Calculated properties

LaPdGe<sub>2</sub>(001) surface (No. 63), 4.4-Å-thick slab / PBEsol / D(E) averaged from about 0.2 eV below to about 0.2 eV above E<sub>F</sub>: 0.896 states/eV per atom